Calculated properties

r²SCAN gives YFe2Ni3 [Cmmm] a magnetic moment of 1.09 Bohr magnetons per atom.

r²SCAN predicts that tetragonal CaRuSiH [P4/nmm, no. 129] has a magnetic moment of 0.00 Bohr magnetons per atom.

r²SCAN+U predicts that orthorhombic Cs2CrF4 [Cmce, no. 64] (remark: the magnetic order is undecided) has a magnetic moment of 0.57 Bohr magnetons per atom.

GGA-PBE predicts that tetragonal CaRu2Ge2 [I4/mmm, no. 139] has a magnetic moment of 0.00 Bohr magnetons per atom.